DFT results

Within r2SCAN, BaSrTi2O6 (Cm) is found to have a volume of 12.5 Å³ per atom.
ordered Rb₀.₅K₀.₅Na₂As (R3̄m, no. 166) was studied in r2SCAN, where its density equals 2.99 g/cm³, its energy above competing phases equals 32 meV/atom and its cohesive energy equals 1.94 eV/atom.